According to the Bethe-Salpeter equation (on r2SCAN's bands), LiSbSi2O6 (space group C2/c) has a Bethe-Salpeter binding energy E_b of the first singlet exciton of 0.714 eV, an energy offset ΔE of the lowest optically bright exciton from the lowest singlet state of 0.000 meV, an energy difference ΔE between the first non-dark singlet state and the lowest singlet state of 0.000 meV, a total oscillator strength of the first bright excitonic transition of 1.46 per nm³, an oscillator strength f of the lowest-energy bright exciton, maximized over light polarization of 4.4 per nm³ and a ΔE_ST of 1221.0 meV.
According to the Bethe-Salpeter equation (on r2SCAN's bands), LuCl3 (space group P63/mmc) has a Bethe-Salpeter binding energy E_b of the first singlet exciton of 1.139 eV, an energy offset ΔE of the lowest optically bright exciton from the lowest singlet state of 376 meV, a total oscillator strength of the first bright excitonic transition of 1.69 per nm³, an oscillator strength f of the lowest-energy bright exciton, maximized over light polarization of 5.1 per nm³ and a ΔE_ST of 37.4 meV.
According to the Bethe-Salpeter equation (on r2SCAN's bands), Bi2NbO4(AsO4) (space group I-4) has a Bethe-Salpeter binding energy E_b of the first singlet exciton of 0.480 eV, an energy offset ΔE of the lowest optically bright exciton from the lowest singlet state of 20 meV, a total oscillator strength of the first bright excitonic transition of 1.76 per nm³, an oscillator strength f of the lowest-energy bright exciton, maximized over light polarization of 5.3 per nm³ and a ΔE_ST of 168.9 meV.
According to the Bethe-Salpeter equation (on r2SCAN's bands), KBCl4 (space group Pnma) (gap: G0W0) has a Bethe-Salpeter binding energy E_b of the first singlet exciton of 1.781 eV, an energy offset ΔE of the lowest optically bright exciton from the lowest singlet state of 620 meV, an energy difference ΔE between the first non-dark singlet state and the lowest singlet state of 3 meV, a total oscillator strength of the first bright excitonic transition of 0.39 per nm³, an oscillator strength f of the lowest-energy bright exciton, maximized over light polarization of 1.2 per nm³ and a ΔE_ST of 470.3 meV.
According to the Bethe-Salpeter equation (on r2SCAN's bands), K2VO2F3 (space group Pnma) has a Bethe-Salpeter binding energy E_b of the first singlet exciton of 3.603 eV, an energy difference ΔE between the first non-dark singlet state and the lowest singlet state of 802 meV and a ΔE_ST of 171.5 meV.
According to the Bethe-Salpeter equation (on r2SCAN's bands), SbF3 (space group C2) has a Bethe-Salpeter binding energy E_b of the first singlet exciton of 1.355 eV, an energy offset ΔE of the lowest optically bright exciton from the lowest singlet state of 0.000 meV, a total oscillator strength of the first bright excitonic transition of 8.04 per nm³, an oscillator strength f of the lowest-energy bright exciton, maximized over light polarization of 24.1 per nm³ and a ΔE_ST of 981.6 meV.
According to the Bethe-Salpeter equation (on r2SCAN's bands), rubidium tin oxide (Rb2SnO2) (space group P21/m) has a Bethe-Salpeter binding energy E_b of the first singlet exciton of 0.507 eV, an energy offset ΔE of the lowest optically bright exciton from the lowest singlet state of 86 meV, an energy difference ΔE between the first non-dark singlet state and the lowest singlet state of 86 meV, a total oscillator strength of the first bright excitonic transition of 1.10 per nm³, an oscillator strength f of the lowest-energy bright exciton, maximized over light polarization of 3.3 per nm³ and a ΔE_ST of 253.9 meV.
According to the Bethe-Salpeter equation (on r2SCAN's bands), RbOH (space group Cmc21) has a Bethe-Salpeter binding energy E_b of the first singlet exciton of 0.886 eV, an energy offset ΔE of the lowest optically bright exciton from the lowest singlet state of 173 meV, an energy difference ΔE between the first non-dark singlet state and the lowest singlet state of 173 meV, a total oscillator strength of the first bright excitonic transition of 1.31 per nm³, an oscillator strength f of the lowest-energy bright exciton, maximized over light polarization of 3.9 per nm³ and a ΔE_ST of 175.8 meV.